Calculated properties

Task: estimate the r²SCAN on r²SCAN+rVV10 geometries result for a Cl atom (bonded to Al, and to Al of the surface; Cl-Al 2.56 Å, Cl-surface Al 2.21 Å) of intact adsorbed AlCl3 on AlN(0001), with three F for every four top Al atoms (coverage 1.00 per nm²) (remark: the slab has an unscreened polarization field; partly dissociated, with a bond stretched by over 18%; at best metastable, as a reacted form is lower; a bond of the surface opens).
Answer: ground-state partial charge on Cl from Bader analysis -0.79 e, Bader charge of Cl with the core hole (hole charge included) -0.01 e and ΔN_Bader of the adsorbate (core-hole state minus ground state, overestimates charge transfer) 0.17

Q: What does DFT (r2SCAN) give for a Cl–C defect pair (Cl_S–C_S) in 2H-molybdenum disulfide (2H polytype, at the measured lattice, charge -1, atom: Cl with 3 Mo at 2.56 Å, 1 C at 2.81 Å and 8 S at 3.19 to 3.30 Å, part of the defect)?
A: The ground-state q_Bader(Cl) is -0.52 e.

Q: What does r²SCAN on r²SCAN+rVV10 geometries give for a Cl atom (bonded to Ga, and to Hf of the surface; one of 2 alike) of intact adsorbed GaCl3 on hydroxylated (-111) surface of monoclinic HfO2 with 2.3 terminal and 2.3 bridging OH groups per nm² (coverage 0.76 per nm²)?
A: The ground-state partial charge on Cl from Bader analysis is -0.59 e, the Bader charge of Cl with the core hole (hole charge included) is 0.08 e, the ΔN_Bader of the adsorbate (core-hole state minus ground state, overestimates charge transfer) is 0.18 and the range of initial-state Cl 2p3/2 core-level shifts among like atoms (max − min) is 0.19 eV.

Q: What does r²SCAN on r²SCAN+rVV10 geometries give for a Cl atom (bonded to 3 W of the surface; one of 4 alike) of reacted SnCl4 (split into Sn (on W) and 4 × Cl (on W)) on pristine W(110) (coverage 0.88 per nm²) (remark: other products may be lower)?
A: The ground-state partial charge on Cl from Bader analysis is -0.64 e, the Bader charge of Cl with the core hole (hole charge included) is -0.12 e, the ΔN_Bader of the adsorbate (core-hole state minus ground state, overestimates charge transfer) is 0.52 and the range of initial-state Cl 2p3/2 core-level shifts among like atoms (max − min) is 0.17 eV.

Task: estimate the r²SCAN on r²SCAN+rVV10 geometries result for a Cl atom (bonded to 2 Zn of the surface) of reacted SiH2Cl2 (split into ClFH2Si (with F from the slab, with no bond to the surface) and Cl (on Zn)) on fluorinated wurtzite-phase ZnO(10-10) carrying 11.9 F/nm² (coverage 0.75 per nm²) (remark: the surface is metastable, as it has a lower form; other products may be lower).
Answer: ground-state partial charge on Cl from Bader analysis -0.59 e, Bader charge of Cl with the core hole (hole charge included) 0.08 e and ΔN_Bader of the adsorbate (core-hole state minus ground state, overestimates charge transfer) 0.31

Q: What does r²SCAN on r²SCAN+rVV10 geometries give for a Cl atom (bonded to W; one of 2 alike) of intact adsorbed WO2Cl2 on α-cristobalite SiO2(101) slab with single (Q3) silanols at a coverage of 4.9 nm⁻² (coverage 0.61 per nm²)?
A: The ground-state partial charge on Cl from Bader analysis is -0.48 e, the Bader charge of Cl with the core hole (hole charge included) is 0.14 e, the ΔN_Bader of the adsorbate (core-hole state minus ground state, overestimates charge transfer) is 0.08 and the range of initial-state Cl 2p3/2 core-level shifts among like atoms (max − min) is 0.06 eV.

Task: estimate the DFT (r2SCAN) result for a P–Cl defect pair (P_Si–Cl_C) in 4H-silicon carbide (4H polytype, charge +2, on the C site with 4 Si at 1.89 Å and the Si site with 4 C at 1.89 to 1.90 Å, atom: Cl with 3 Si at 2.24 to 2.28 Å and 1 P at 2.74 Å, part of the defect).
Answer: ground-state q_Bader(Cl) -0.89 e

Task: estimate the r²SCAN on r²SCAN+rVV10 geometries result for a Cl atom (bonded to Cl, and to Zr of the surface) of intact adsorbed Cl2 on pristine (-111) facet of m-ZrO2 (coverage 0.75 per nm²) (remark: at best metastable, as a reacted form is lower; less sure, as electrons probably drifted into a level that the hole pulls down).
Answer: Bader charge of Cl with the core hole (hole charge included) 0.28 e and ΔN_Bader of the adsorbate (core-hole state minus ground state, overestimates charge transfer) 0.53

Q: What does r²SCAN on r²SCAN+rVV10 geometries give for a Cl atom (in Cl3Si; bonded to Si; one of 3 alike) of the adsorbed product of the step O-H* + SiCl4 → O-SiCl3* + HCl on hydroxylated (001) face of anatase-phase TiO2 bearing 4.7 terminal OH groups per square nanometer (coverage 0.78 per nm²) (remark: the real surface's full reconstruction is left out; the product may have lower forms)?
A: The ground-state partial charge on Cl from Bader analysis is -0.73 e, the Bader charge of Cl with the core hole (hole charge included) is 0.05 e, the ΔN_Bader of the adsorbate (core-hole state minus ground state, overestimates charge transfer) is 0.10 and the range of initial-state Cl 2p3/2 core-level shifts among like atoms (max − min) is 0.23 eV.

Q: What does r²SCAN on r²SCAN+rVV10 geometries give for a Cl atom (in C2H6ClSi; bonded to Si, and to Ti of the surface) of reacted SiMe2Cl2 (split into C2H6ClSi (on Si and Ti) and Cl (on Ti)) on bare (001) surface of C54-TiSi2 (coverage 0.64 per nm²) (remark: the thin slab distorts; the surface is metastable, as it has a lower form; other products may be lower)?
A: The ground-state partial charge on Cl from Bader analysis is -0.77 e, the Bader charge of Cl with the core hole (hole charge included) is -0.10 e and the ΔN_Bader of the adsorbate (core-hole state minus ground state, overestimates charge transfer) is 0.56.

Task: estimate the r²SCAN on r²SCAN+rVV10 geometries result for a Cl atom (in Cl3Hf; bonded to Hf, and to Y of the surface; one of 2 alike) of reacted HfCl4 (split into Cl3Hf (on O and Y) and Cl (on Y)) on Y2O3(111) (bixbyite, clean surface) (coverage 0.52 per nm²) (remark: other products may be lower).
Answer: ground-state partial charge on Cl from Bader analysis -0.75 e, Bader charge of Cl with the core hole (hole charge included) 0.02 e, ΔN_Bader of the adsorbate (core-hole state minus ground state, overestimates charge transfer) 0.22 and range of initial-state Cl 2p3/2 core-level shifts among like atoms (max − min) 0.16 eV

Task: estimate the r²SCAN on r²SCAN+rVV10 geometries result for a Cl atom (in C2H6ClSi; bonded to Si) of reacted SiMe2Cl2 (split into C2H6ClSi (on O) and Cl (on Al)) on clean α-Al2O3(0001) surface (coverage 0.73 per nm²) (remark: other products may be lower).
Answer: ground-state partial charge on Cl from Bader analysis -0.77 e, Bader charge of Cl with the core hole (hole charge included) 0.01 e and ΔN_Bader of the adsorbate (core-hole state minus ground state, overestimates charge transfer) 0.11